Calculated properties

According to r2SCAN+U, CaLaCrMoO6 (Pc) has an electron effective mass m* of 16.00 m0.